Simulation summary

Formula  System  Method  Remark  NQCC C_Q for Ga-71 [MHz]
a-InGaZnO (In:Ga:Zn = 1:1:2)  Ga atom (bonded to 4 O; 3.47 Å from the defect) at an O vacancy holding two H (charge +2; as one H on metal and a hydroxyl; the missing O was bonded to 1 Ga and 2 Zn; nearest metals Ga at 1.9 Å, Zn at 2.0 Å, Zn at 2.5 Å, Ga at 3.3 Å and Zn at 3.4 Å)  HSE06 on r2SCAN geometries  such values missed their lab check; a learned potential made the glass  -15.3